[r2SCAN-D4//PBE0-D3(BJ)] gas-phase reaction Se(SiH3)Cl → SeCl + SiH3: bond dissociation enthalpy at 298 K = 279.6 kJ/mol
[ωB97M(2)//PBE0-D3(BJ)] gas-phase reaction PH2(OSiMe3) → PH2 + OSiMe3 (remark: not checked against measurements): bond dissociation enthalpy at 298 K = 391.5 kJ/mol
[ωB97M-V//PBE0-D3(BJ)] the gas-phase reaction CoCl2(NCMe) → CoCl2 + MeCN, NCMe: acetonitrile (remark: this method missed its lab check): bond dissociation enthalpy at 298 K = 75.1 kJ/mol, Gibbs energy of reaction at 298 K and 1 bar = 45 kJ/mol, Gibbs energy of reaction at 500 K and 1 bar = 22 kJ/mol, Gibbs energy of reaction at 700 K and 1 bar = -2 kJ/mol
[ωB97M-V//PBE0-D3(BJ)] the gas-phase reaction Mg(acac)2(OH2) → Mg(acac)2 + H2O, acac: acetylacetonato (remark: not checked against measurements): bond dissociation enthalpy at 298 K = 41.2 kJ/mol, Gibbs energy of reaction at 298 K and 1 bar = 6 kJ/mol, Gibbs energy of reaction at 500 K and 1 bar = -18 kJ/mol, Gibbs energy of reaction at 700 K and 1 bar = -42 kJ/mol
[CCSD(T)//PBE0-D3(BJ)] gas-phase reaction GaMe2(NEt2) → GaMe2 + NEt2 (remark: not checked against measurements): bond dissociation enthalpy at 298 K = 344.2 kJ/mol
[ωB97M-V//PBE0-D3(BJ)] gas-phase reaction GeH3F → GeH3 + F: bond dissociation enthalpy at 298 K = 518.7 kJ/mol, Gibbs energy of reaction at 298 K and 1 bar = 478 kJ/mol, Gibbs energy of reaction at 500 K and 1 bar = 450 kJ/mol, Gibbs energy of reaction at 700 K and 1 bar = 422 kJ/mol
[PBE0-D3(BJ)] gas-phase reaction Si(tBu)(NMe2)3 → Si(NMe2)3 + tBu: bond dissociation enthalpy at 298 K = 305.9 kJ/mol, reaction entropy at 298 K and 1 bar = 229 J/(mol K)
[ωB97M(2)//PBE0-D3(BJ)] gas-phase reaction BaI2 → BaI + I (remark: not checked against measurements): bond dissociation enthalpy at 298 K = 356.2 kJ/mol
[CCSD(T)//PBE0-D3(BJ)] gas-phase reaction GaCl2(StBu) → GaCl2 + StBu (remark: not checked against measurements): bond dissociation enthalpy at 298 K = 330.9 kJ/mol
[ωB97M-V//PBE0-D3(BJ)] gas-phase reaction RhCp(CO)(PF3) → RhCp(CO) + PF3 (remark: not checked against measurements; a ground state's spin is unsure): bond dissociation enthalpy at 298 K = 223.1 kJ/mol, Gibbs energy of reaction at 298 K and 1 bar = 171 kJ/mol, Gibbs energy of reaction at 500 K and 1 bar = 133 kJ/mol, Gibbs energy of reaction at 700 K and 1 bar = 96 kJ/mol
[ωB97M-V//PBE0-D3(BJ)] gas-phase reaction SnH3I → SnH2I + H: bond dissociation enthalpy at 298 K = 304.9 kJ/mol, Gibbs energy of reaction at 298 K and 1 bar = 268 kJ/mol, Gibbs energy of reaction at 500 K and 1 bar = 242 kJ/mol, Gibbs energy of reaction at 700 K and 1 bar = 215 kJ/mol
[r2SCAN-D4//PBE0-D3(BJ)] gas-phase reaction BCl2 → BCl + Cl (remark: not checked against measurements): bond dissociation enthalpy at 298 K = 380.8 kJ/mol
[CCSD(T)//PBE0-D3(BJ)] the gas-phase reaction GaCl3(C2H4) → GaCl3 + C2H4: bond dissociation enthalpy at 298 K = 41.0 kJ/mol
[ωB97M(2)//PBE0-D3(BJ)] gas-phase reaction Ti(CH2tBu)Cl3 → TiCl3 + CH2tBu: bond dissociation enthalpy at 298 K = 217.5 kJ/mol
[ωB97M-V//PBE0-D3(BJ)] gas-phase reaction AlH2(NH2) → AlH(NH2) + H (remark: not checked against measurements): bond dissociation enthalpy at 298 K = 367.1 kJ/mol, Gibbs energy of reaction at 298 K and 1 bar = 331 kJ/mol, Gibbs energy of reaction at 500 K and 1 bar = 306 kJ/mol, Gibbs energy of reaction at 700 K and 1 bar = 280 kJ/mol
[ωB97M(2)//PBE0-D3(BJ)] the gas-phase reaction InCl(NMe2)2 → In(NMe2)2 + Cl (remark: not checked against measurements; a structure keeps a stray imaginary mode): bond dissociation enthalpy at 298 K = 395.6 kJ/mol